First-principles data

compound, symmetry, case, method, work function [eV]
Zr3Au2Al, Fd-3m, "(111) surface, ending in Au over 3 Zr", r²SCAN, 4.22